With r2SCAN+SOC, we obtain for 4H-stannic selenide (remark: The undoped crystal's own electrons and holes change the coefficient by 10 μV/K or more up to 10¹⁸ per cm³ at 600 K and up to 10¹⁹ at 900 K, and the second set's often at heavier doping and lower temperature too. Those values, of which some even have their sign reversed, hang on the gap, and on giving electrons and holes the same relaxation time. r2SCAN usually makes a gap too narrow. HSE06 gives these bands a gap of 1.03 eV) a undoped Seebeck coefficient (600 K) of -437 μV/K and a undoped Seebeck coefficient (900 K) of -323 μV/K.
Calculations on AlSnSe2 (space group I4/mcm) with r2SCAN+SOC (remark: The undoped crystal's own electrons and holes change the coefficient by 10 μV/K or more up to 10²¹ per cm³ at 300 K, up to 10²¹ at 600 K and up to 10²¹ at 900 K, and the second set's often at heavier doping and lower temperature too. Those values, of which some even have their sign reversed, hang on the overlap, and on giving electrons and holes the same relaxation time. r2SCAN can close a real gap. HSE06 gives these bands no gap) yield a undoped Seebeck coefficient (300 K) of -5 μV/K, a undoped Seebeck coefficient (600 K) of -7 μV/K and a undoped Seebeck coefficient (900 K) of -8 μV/K.
With r2SCAN+SOC, we obtain for Sr3Co(CN)3 (space group P63/m) (remark: The undoped crystal's own electrons and holes change the coefficient by 10 μV/K or more up to 10¹⁸ per cm³ at 900 K, and the second set's often at heavier doping and lower temperature too. Those values hang on the gap, and on giving electrons and holes the same relaxation time. r2SCAN usually makes a gap too narrow. HSE06 gives these bands a gap of 1.68 eV) a undoped Seebeck coefficient (900 K) of -459 μV/K.
Calculations on SrLaAuTe2Se (space group Cmcm) with r2SCAN+SOC (remark: The undoped crystal's own electrons and holes change the coefficient by 10 μV/K or more up to 10¹⁸ per cm³ at 900 K, and the second set's often at heavier doping and lower temperature too. Those values hang on the gap, and on giving electrons and holes the same relaxation time. r2SCAN usually makes a gap too narrow. HSE06 gives these bands a gap of 1.34 eV) yield a undoped Seebeck coefficient (a, 600 K) of -234 μV/K, a undoped Seebeck coefficient (a, 900 K) of -209 μV/K, a undoped Seebeck coefficient (b, 600 K) of 22 μV/K, a undoped Seebeck coefficient (b, 900 K) of 112 μV/K, a undoped Seebeck coefficient (c, 600 K) of -370 μV/K and a undoped Seebeck coefficient (c, 900 K) of -278 μV/K.